Calculated properties

ferroelectric Pca2_1 Hf<sub>0.5</sub>Zr<sub>0.5</sub>O<sub>2</sub>(001) film sandwiched between Ta-terminated TaN(111) electrodes under short-circuit conditions, abrupt-interface monodomain model, ordered alloy 8 cation planes thick, TaN (rock salt) epitaxially strained to the film, P vs. cubic fluorite, added N coverage of 1/2 per outermost cation at the upper interface, P toward the lower interface | r2SCAN+rVV10 (remark: not checked against measurements) | mean out-of-plane polar cation–anion displacement δ<sub>z</sub> in the bulk crystal 0.29 Å
a shorted capacitor of polar (Pca21) Hf0.5Zr0.5O2 (001) on Ti-ended TiN(111) and under Al(111), 8 cation planes thick, ordered alloy, rock-salt TiN and fcc Al strained to fit the film, abrupt single-domain model, polarization counted from cubic fluorite, polarized toward the top interface | r2SCAN+rVV10 (remark: not checked against measurements) | mean out-of-plane polar cation–anion displacement δ<sub>z</sub> in the bulk crystal 0.29 Å